DFT results

Compound; System; Method; Remark; Result
a-InGaZnO4 cooled at a rate of 3 × 10¹² K/s; "O atom (neighbours Zn at 1.97 Å (which has 4 O), In at 2.07 Å (5 O), In at 2.09 Å (5 O); 2.4 Å from the defect) at an O vacancy (charge +1; the missing O was bonded to 2 In, 1 Ga and 1 Zn; nearest metals Ga at 1.5 Å, Zn at 2.0 Å, In at 2.1 Å, In at 2.6 Å and Zn at 3.3 Å)"; r2SCAN meta-GGA; "not checked against measurements; a learned potential made the glass; this form is never the stable one in HSE06"; "¹⁷O isotropic hyperfine coupling constant -34.3 MHz; ¹⁷O hyperfine principal value (smallest in magnitude) -27.5 MHz; principal ¹⁷O hyperfine coupling constant of intermediate magnitude -28.0 MHz; oxygen-17 principal hyperfine parameter A of largest magnitude -47.4 MHz"
amorphous In-Ga-O with In:Ga = 3:1; "Ga atom (neighbours O at 1.82, 1.84 and 1.84 Å; nearest metal Ga at 2.90 Å; 1.74 Å from the defect) with the most spin in its sphere at an O vacancy (charge +1; the missing O was bonded to 1 In and 2 Ga; nearest metals Ga at 1.7 Å, In at 2.1 Å, Ga at 2.1 Å, Ga at 3.2 Å and In at 3.2 Å)"; HSE06 on r²SCAN geometries; "a learned potential made the glass; this form is never the stable one in HSE06"; "atomic s spin population ρ_s in the PAW sphere 0.079 electrons; atomic p spin population (PAW sphere) 0.103 electrons; net spin of d character in the atom's projector augmented-wave sphere 0.012 electrons"
polar orthorhombic (Pca21) HfO2 with La on 6.25% of the cation sites and compensating vacancies on 1.56% of the O sites; (111) film at -2% biaxial strain, one quasi-random Hf30La2O63 cell, single domain, axis 1 the long one and 3 along the polarization as counted from fluorite; DFT (PBEsol); not checked against measurements; "C11 390 GPa; C22 361 GPa; C33 368 GPa; C23 127 GPa; C13 132 GPa; C12 160 GPa"
Ru (0001), bare; "reaction SiH3(nBu) → C4H11Si* + H* (by C-H scission; SiH3(nBu) = butylsilane), slab cell with a surface area of 1.01 nm²"; optB88-vdW//r²SCAN+rVV10; "r2SCAN+rVV10 missed its lab check on barriers; other bonds change too"; "transition-state energy relative to the separated reactants -1.93 eV; largest step barrier relative to a minimum on the path 0.48 eV"